ZrPtS4 (P2/m) by r2SCAN+D3(BJ) → shortest bond length from S to its first coordination sphere 2.417 Å, maximum distance from S to its first-shell neighbors 2.556 Å
Sb4S4BrI3 (Pm) by PBE+D3(BJ) → shortest bond length from S to its first coordination sphere 2.504 Å, maximum distance from S to its first-shell neighbors 2.687 Å
CuCrOS (Pm), [010], [100] shear strain component = +2.4% by DFT-PBEsol (remark: doubtful: the cell may not be fully relaxed) → shortest bond length from S to its first coordination sphere 2.278 Å, maximum distance from S to its first-shell neighbors 2.685 Å
HfSn3S8 (C2/m) by r2SCAN+D3(BJ) → shortest bond length from S to its first coordination sphere 2.541 Å, maximum distance from S to its first-shell neighbors 2.588 Å
Ge2SSe (P21/m) by rev-vdW-DF2 → shortest bond length from S to its first coordination sphere 2.452 Å, maximum distance from S to its first-shell neighbors 2.491 Å
In2GaAlS5O (Cm) by DFT (r2SCAN) → shortest bond length from S to its first coordination sphere 2.253 Å, maximum distance from S to its first-shell neighbors 2.796 Å
Na2Bi2S3Te (Cm) by DFT-PBE → shortest bond length from S to its first coordination sphere 2.807 Å, maximum distance from S to its first-shell neighbors 3.267 Å